crystal & space group & case & method & remark & d(Ta–C) of the most stretched bond at shear strain γ = 21% [Å] & d(Ta–C) of the most stretched bond at shear strain γ = 24.5% [Å] & d(Ta–C) of the most stretched bond at shear strain γ = 25.7% [Å] & d(Ta–C) of the most stretched bond at shear strain γ = 28% [Å] & d(Ta–C) of the most stretched bond at shear strain γ = 31.5% [Å] \\
\hline
tantalum monocarbide & #225 & pure shear stress on the (001) plane in the [110] direction & r²SCAN & past the first instability in r2SCAN & 2.318 & 2.359 & 2.375 & 2.410 & 2.471 \\